ZrO2 in P42/nmc, P substituting for O, 1 in 16 by DFT (PBE) -> net spin moment of the cell 1 μB, largest spin moment on one atom 0.391 μB
Janus SnSSe in P3m1, #156, 2D slab, 2-layer stack by hybrid DFT (HSE06) -> computed smallest direct gap 1.917 eV
NbTaY2O8 in P2, #3 by DFT (PBE) -> computed band gap 3.56 eV
In2SbBi in P4mm, #99, 2D slab, 2-layer stack by rVV10 (remark: doubtful) -> density of states within about 0.2 eV of the Fermi level 0.271 states/eV per atom
SnF4 in I4/mmm, #139, point defect Ga_Sn, 1-in-5 replacement by r2SCAN+D3(BJ) -> net spin moment of the cell 1 μB, largest spin moment on one atom 0.248 μB
Sb4Se3Te3 in Cm, #8, 2D slab, 1 ML by SevenNet-0+D3(BJ) (machine-learned potential) -> cleavage energy 0.48 J/m²
Mo (110) surface, 6.7 Å slab by MEAM (force field) -> surface energy 2.84 J/m² [experimental value: Mo (Im-3m): mean surface energy = 1.96 J/m² (solid at melting point)]
AlZr6SiC4 in P-6m2, #187 by DFT (PBEsol) -> density of states within about 0.4 eV of the Fermi level 0.296 states/eV per atom
BAs in P6_3/mmc, #194, 2D slab, 1 ML by rev-vdW-DF2 -> cleavage energy 0.32 J/m²
InSc2N3 in Immm, #71 by PET-OMat-S (machine-learned potential) -> formation energy -1.19 eV per atom
NiSi2 (110) surface in Fm-3m, #225, 7.6 Å slab by DFT (r2SCAN) -> surface energy 1.23 J/m²
WSe2, neutral point defect W_Se in a sheet, 36-site supercell by DFT (PBE) (remark: doubtful) -> work function 4.19 eV